formula & case & functional & remark & reaction energy for uptake of the ligand [eV] \\
\hline
fluorinated ($\bar{1}$11) facet of m-HfO$_2$ carrying 18.3 F per square nanometre & reaction Hf* + N2H4(g) → Hf(N2H4)* at a top Hf atom (originally bonded to 6 F; already out on the surface, 6.3 Å from its lattice site), in a rebuilt form of the surface, 1.31 nm² cell & ωB97M-V//r2SCAN+rVV10 & not checked against measurements; the surface has many rebuilt forms, and lower ones may exist; the surface is metastable, as it has a lower form & -1.60 \\
bare rutile SnO2(110) & reaction Sn(OiPr)3* + iPrOH(g) → Sn(OiPr)4* + H* (on O) at a top Sn atom (originally bonded to 5 O), 1.29 nm² cell & rev-vdW-DF2//r2SCAN+rVV10 & not checked against measurements; a state may be metastable; sensitive to the slab's thickness & -0.61 \\
α-AlF3(01-12) with one added AlF3 unit & reaction Al(NH2)2* + F* + NH3(g) → Al(NH2)3* + HF(g) at the added Al atom (originally bonded to 5 F), 1.92 nm² cell & ωB97M-V//r2SCAN+rVV10 & not checked against measurements & 0.59 \\
β-ZrF4(100) with one added ZrF4 unit & reaction Zr* + DME(g) → Zr(DME)* (DME = 1,2-dimethoxyethane) at the added Zr atom (originally bonded to 6 F), 1.54 nm² cell & ωB97M-V//r2SCAN+rVV10 & not checked against measurements & -2.39 \\
fivefold site of ScF$_3$(100) & reaction Sc* + F* + CF3COOH(g) → Sc(CF3COO)* + HF(g) at a top Sc atom (originally bonded to 5 F), 1.62 nm² cell & r2SCAN+rVV10 & not checked against measurements; includes a rearrangement of the surface & -0.75 \\
fluorinated (010)-oriented beta-phase Ga$_2$O$_3$, fluorine areal density 11.6×10¹⁴ cm⁻² & reaction Ga* + en(g) → Ga(en)* (en = ethylenediamine) at a top Ga atom (originally bonded to 3 F and 2 O), 1.37 nm² cell & ωB97M-V//r2SCAN+rVV10 & not checked against measurements; the surface is metastable, as it has a lower form & -3.35 \\
(110)-oriented α-PdCl$_2$ & reaction Pd* + Cl* + HI(g) → PdI* + HCl(g) at a top Pd atom (originally bonded to 4 Cl), 1.55 nm² cell & rev-vdW-DF2//r2SCAN+rVV10 & not checked against measurements & -0.59 \\
CdF2(111) & reaction Cd* + F* + SiBr4(g) → CdBr* + SiFBr3(g) at a top Cd atom (originally bonded to 7 F), 1.50 nm² cell & rev-vdW-DF2//r2SCAN+rVV10 & not checked against measurements & -1.46 \\
F-terminated α-Al$_2$O$_3$(0001) (15.3 F/nm²) & reaction Al* + F* + NH3(g) → Al(NH2)* + HF(g) at a top Al atom (originally bonded to 3 O and 3 F), 1.37 nm² cell & RPBE//r2SCAN+rVV10 & not checked against measurements & 0.92 \\
InF3(01-12) & reaction In* + F* + Hdmae(g) → In(dmae)* + HF(g) (dmae = 2-dimethylaminoethoxide) at a top In atom (originally bonded to 6 F), 1.17 nm² cell & ωB97M-V//r2SCAN+rVV10 & not checked against measurements & -0.81 \\
clean (111) surface of bixbyite In$_2$O$_3$ & reaction In(SCH3)* + CH3SH(g) → In(SCH3)2* + H* (on O) at a top In atom (originally bonded to 5 O), 1.78 nm² cell & HSE06-D3(BJ)//r2SCAN+rVV10 & not checked against measurements; a state may be metastable & -1.26 \\
MnCl2(10-14) & reaction Mn* + Cl* + C2H6(g) → Mn(C2H5)* + HCl(g) at a top Mn atom (originally bonded to 5 Cl), 1.58 nm² cell & ωB97M-V//r2SCAN+rVV10 & not checked against measurements & 2.70 \\
MgCl$_2$ surface with (10$\bar{1}$4) orientation & reaction Mg* + dmpe(g) → Mg(dmpe)* (dmpe = 1,2-bis(dimethylphosphino)ethane) at a top Mg atom (originally bonded to 5 Cl), 1.56 nm² cell & HSE06-D3(BJ)//r2SCAN+rVV10 & not checked against measurements & -2.06 \\
glassy HfOF$_2$ & reaction Hf* + pyridine(g) → Hf(py)* (py = pyridine) at a top Hf atom (originally bonded to 6 F), 1.39 nm² cell & RPBE//r2SCAN+rVV10 & not checked against measurements; a state may be metastable; one site of one small amorphous model & -0.41 \\
HfF$_4$ surface with ($\bar{1}$11) orientation & reaction HfH2* + F* + H2(g) → HfH3* + HF(g) at a top Hf atom (originally bonded to 6 F), 1.78 nm² cell & RPBE//r2SCAN+rVV10 & not checked against measurements & 1.66 \\
NiF$_2$ surface with (110) orientation & reaction Ni* + F* + SiH4(g) → NiH* + SiH3F(g) at a top Ni atom (originally bonded to 5 F), 1.20 nm² cell & RPBE//r2SCAN+rVV10 & not checked against measurements & -0.55 \\
CuI surface with (110) orientation & reaction Cu(PMe3)* + PMe3(g) → Cu(PMe3)2* at a top Cu atom (originally bonded to 3 I), 1.52 nm² cell & rev-vdW-DF2//r2SCAN+rVV10 & not checked against measurements; includes a rearrangement of the surface & -0.96 \\
GaN(0001), with three F for every four top Ga atoms & reaction Ga* + F* + H(Me2amd)(g) → Ga(Me2amd)* + HF(g) (Me2amd = N,N'-dimethylacetamidinate) at a top Ga atom (originally bonded to 3 N and 3 F), 1.40 nm² cell & ωB97M-V//r2SCAN+rVV10 & not checked against measurements; the polar slab has an unscreened field & -2.09 \\
fivefold site of GaF$_3$(01$\bar{1}$2) & reaction Ga* + F* + CF3COOH(g) → Ga(CF3COO)* + HF(g) at a top Ga atom (originally bonded to 5 F), 2.01 nm² cell & rev-vdW-DF2//r2SCAN+rVV10 & not checked against measurements & -0.87 \\
CuCl surface with (110) orientation & reaction Cu* + Cl* + H2O(g) → Cu(OH)* + HCl(g) at a top Cu atom (originally bonded to 3 Cl), 1.60 nm² cell & HSE06-D3(BJ)//r2SCAN+rVV10 & not checked against measurements; the whole slab distorted, so it may not be the real surface & 1.24 \\
(010) YF$_3$ with one additional YF$_3$ unit & reaction Y* + F* + Hhfac(g) → Y(hfac)* + HF(g) at the added Y atom (originally bonded to 6 F), 1.66 nm² cell & r2SCAN+rVV10 & not checked against measurements & -0.57 \\
β-Si$_3$N$_4$(0001) at a coverage of 6.0 F nm⁻² plus 6.0 NH nm⁻² & reaction Si* + F* + Zn(C2H5)2(g) → Si(C2H5)* + ZnF(C2H5)(g) at a top Si atom (originally bonded to 3 N and 1 F), 1.50 nm² cell & ωB97M-V//r2SCAN+rVV10 & not checked against measurements & 0.38 \\
SnF4(001) & reaction Sn(OCH3)* + F* + Si(CH3)3(OCH3)(g) → Sn(OCH3)2* + SiF(CH3)3(g) at a top Sn atom (originally bonded to 6 F), 1.65 nm² cell & RPBE//r2SCAN+rVV10 & not checked against measurements & -0.21 \\
CuCl$_2$ surface with (001) orientation & reaction Cu* + Cl* + CH3SH(g) → Cu(SCH3)* + HCl(g) at a top Cu atom (originally bonded to 4 Cl), 1.67 nm² cell & rev-vdW-DF2//r2SCAN+rVV10 & not checked against measurements; a lower magnetic state may exist; its electronic state is in doubt & -0.41 \\
LaCl$_3$ surface with (10$\bar{1}$0) orientation & reaction La(Me2amd)* + Cl* + H(Me2amd)(g) → La(Me2amd)2* + HCl(g) (Me2amd = N,N'-dimethylacetamidinate) at a top La atom (originally bonded to 8 Cl), 1.96 nm² cell & ωB97M-V//r2SCAN+rVV10 & not checked against measurements & 0.52 \\
HfF$_4$ surface with ($\bar{1}$11) orientation & reaction Hf* + F* + SiCl4(g) → HfCl* + SiFCl3(g) at a top Hf atom (originally bonded to 6 F), 1.78 nm² cell & ωB97M-V//r2SCAN+rVV10 & not checked against measurements & -0.31 \\
β-phase PbF$_2$(111) & reaction Pb* + F* + Ga(NMe2)3(g) → Pb(NMe2)* + GaF(NMe2)2(g) at a top Pb atom (originally bonded to 7 F), 1.35 nm² cell & RPBE//r2SCAN+rVV10 & not checked against measurements; may include a rearrangement of the surface & 1.43 \\
HfO$_2$($\bar{1}$11) (monoclinic, chlorinated surface, 9.2 Cl/nm²) & reaction Hf(CH3COO)2* + Cl* + CH3COOH(g) → Hf(CH3COO)3* + HCl(g) at a top Hf atom (originally bonded to 4 O and 3 Cl), 1.31 nm² cell & r2SCAN+rVV10 & not checked against measurements; includes the strain of a crowded layer; may include a rearrangement of the surface & -0.78 \\
LiF surface with (100) orientation & reaction Li* + F* + iPrOH(g) → Li(OiPr)* + HF(g) at a top Li atom (originally bonded to 5 F), 1.18 nm² cell & ωB97M-V//r2SCAN+rVV10 & not checked against measurements & 0.98 \\
ZnF$_2$ surface with (110) orientation & reaction Zn(CF3COO)* + F* + CF3COOH(g) → Zn(CF3COO)2* + HF(g) at a top Zn atom (originally bonded to 5 F), 1.65 nm² cell & RPBE//r2SCAN+rVV10 & not checked against measurements; a state may be metastable & 0.96 \\
BaF$_2$ surface with (111) orientation & reaction Ba(Me2amd)* + F* + H(Me2amd)(g) → Ba(Me2amd)2* + HF(g) (Me2amd = N,N'-dimethylacetamidinate) at a top Ba atom (originally bonded to 7 F), 1.48 nm² cell & r2SCAN+rVV10 & not checked against measurements & 1.17 \\
clean (111) surface of bixbyite Sc$_2$O$_3$ & reaction Sc(hfac)2* + Hhfac(g) → Sc(hfac)3* + H* (on O) at a top Sc atom (originally bonded to 5 O), 1.67 nm² cell & r2SCAN+rVV10 & not checked against measurements; a state may be metastable; crowded by its periodic images; the last uptake includes an O atom's return to its site & -2.06 \\